Calculated properties

With r²SCAN-D4//ωB97X-D3(BJ), we obtain for the gas-phase dissociation AuCl3 → AuCl2 + Cl (remark: not checked against measurements) a 0 K bond dissociation energy of 1.32 eV. Calculations on the gas-phase dissociation Ge(dmamp)2 → Ge(dmamp) + dmamp (dmamp: 1-dimethylamino-2-methyl-2-propoxo) with ωB97M-V//ωB97X-D3(BJ) (remark: not checked against measurements) yield a 0 K bond dissociation energy of 4.19 eV. With PBE0-D3(BJ)//ωB97X-D3(BJ), we obtain for the SiF2Cl + Cl channel of gas-phase SiF2Cl2 dissociation (remark: not checked against measurements) a 0 K bond dissociation energy of 4.80 eV. With CCSD(T)//ωB97X-D3(BJ), we obtain for the SiH3 + I channel of gas-phase SiH3I dissociation (remark: not checked against measurements) a 0 K bond dissociation energy of 3.07 eV.